Simulation summary

* tetragonal Al1 Ga4 Sb5(100) (space group No. 119), 4.3-Å-thick slab: hybrid DFT (HSE06) surface energy 0.45 J/m²
* hexagonal Ca1 Ga1 Pt1(112̄0) (space group No. 187), 8.6-Å-thick slab: MS-PBEl (remark: doubtful: it includes the strain energy of another functional's geometry) surface energy 1.04 J/m²
* tetragonal In1 Sn2 Zr1(110) (space group No. 123), 8.2-Å-thick slab: DFT (r2SCAN) surface energy 0.64 J/m²
* hexagonal Cu3 Ga2 Sc1(101̄0) (space group No. 194), 3.6-Å-thick slab: SOGGA (remark: doubtful: it includes the strain energy of another functional's geometry) surface energy 1.68 J/m²
* orthorhombic Eu1 Ni1 Si2(001) (space group No. 63), 6.0-Å-thick slab: hybrid DFT (HSE06) (remark: not the ground state; doubtful: it includes the strain energy of another functional's geometry) surface energy 1.29 J/m²
* tetragonal Cu2 Ho1 Si2(100) (space group No. 139), 7.8-Å-thick slab: MACE-MPA-0 (machine-learned potential) surface energy 1.57 J/m²
* hexagonal Ge1 La1 Rh1(112̄0) (space group No. 194), 6.4-Å-thick slab: r²SCAN+SOC (remark: doubtful: it includes the strain energy of another functional's geometry) surface energy 1.34 J/m²
* monoclinic Co2 Cu5(100) (space group No. 12), 8.2-Å-thick slab: vdW-DF-cx (remark: doubtful: it includes the strain energy of another functional's geometry) surface energy 2.53 J/m²
* tetragonal Br2 Ge1 I2 Rb2(100) (space group No. 139), 13.6-Å-thick slab: hybrid DFT (HSE06) surface energy 0.14 J/m²
* WCo5Al4 (space group P4/mmm), (110) surface, 3.9 Å film: DFT (r2SCAN) surface energy 2.30 J/m²
* cubic barium hexafluorostannate(001) (space group No. 225), 4.5-Å-thick slab: PET-MAD-S 1.6 (machine-learned potential) surface energy 0.29 J/m²
* RuAl2 (space group Fddd), (001) surface, 6.6 Å film: DFT (LDA) (remark: doubtful: it includes the strain energy of another functional's geometry) surface energy 2.33 J/m²
* Ti5Nb2 (space group C2/c), (001) surface, 10.7 Å film: DFT (PBEsol) (remark: doubtful: the cells may differ in a second way, such as a distortion that only some of them made, so their differences needn't come from the stated change) surface energy 2.18 J/m²
* tetragonal Fr1 Hg1 Li1 Se2(100) (space group No. 119), 4.4-Å-thick slab: DFT (r2SCAN) surface energy 0.29 J/m²
* tetragonal In1 Pd2 Th2(100) (space group No. 127), 3.9-Å-thick slab: BEEF-vdW (remark: doubtful: it includes the strain energy of another functional's geometry) surface energy 1.43 J/m²
* tetragonal V1 W1(001) (space group No. 129), 12.2-Å-thick slab: rev-vdW-DF2 (remark: doubtful: it includes the strain energy of another functional's geometry) surface energy 4.16 J/m²
* rhombohedral Co1 Pd2 Sc4 Zn1(101̄0) (space group No. 166), 4.0-Å-thick slab: r²SCAN+rVV10 surface energy 1.70 J/m²
* orthorhombic Ag5 S1 Se2(100) (space group No. 44), 10.9-Å-thick slab: DFT (PBEsol) (remark: doubtful: the cells may differ in a second way, such as a distortion that only some of them made, so their differences needn't come from the stated change) surface energy 0.27 J/m²
* L12 ZrPt₃(111), 4.6-Å-thick slab: HSE12 (remark: doubtful: it includes the strain energy of another functional's geometry) surface energy 1.96 J/m²
* Mg3VRh4 (space group P4/mmm), (110) surface, 4.3 Å film: PBEsol+SOC (remark: doubtful: it includes the strain energy of another functional's geometry) surface energy 1.71 J/m²
* tetragonal Ag1 In4(110) (space group No. 139), 7.0-Å-thick slab: DFT (r2SCAN) surface energy 0.42 J/m²
* monoclinic C6 Hf3 Nb2 Ta1(010) (space group No. 12), 4.8-Å-thick slab: PET-MAD-S 1.6 (machine-learned potential) surface energy 3.77 J/m²
* KAt (space group Fm-3m), (110) surface, 12.7 Å film: PET-MAD-S 1.6 (machine-learned potential) surface energy 0.18 J/m²
* Ca2La3Ir2 (space group C2/m), (110) surface, 7.5 Å film: SevenNet-0 (machine-learned potential) surface energy 0.61 J/m²